DFT results

Formula, System, Functional, Result
α-GaN, "point defect Ca_Ga, charge 0, spin 1/2, about Cs symmetry, nucleus: Ga with 4 N at 1.93 to 1.95 Å, 4.67 Å from the atom with the most spin, mean of 2 alike", HSE06 hybrid DFT, quadrupole coupling eQVzz/h of ⁶⁹Ga -5.43 MHz; field-gradient asymmetry η 0.82; net spin on the atom (in its Voronoi cell) 0.003 electrons; net p spin on the atom (in its PAW sphere) 0.004 electrons; net d spin on the atom (in its PAW sphere) 0.002 electrons
β-Ga2O3, "substitutional vanadium impurity at the Ga site, charge +1, spin 1/2, on the Ga site with 6 O at a mean 2.00 Å, about Cs symmetry, nucleus: Ga with 4 O at 1.82 to 1.87 Å, 3.32 Å from the atom with the most spin, mean of 2 alike", DD-PBE0 on HSE06 geometries, quadrupole coupling eQVzz/h of ⁶⁹Ga 17.6 MHz; net spin on the atom (in its Voronoi cell) 0.004 electrons